Ge2Sb2S5 in P-3m1, with the lattice vectors of Ge2Ga2S5 by LDA (remark: doubtful) => D(E) averaged from about 0.2 eV below to about 0.2 eV above E_F 0.076 states/eV per atom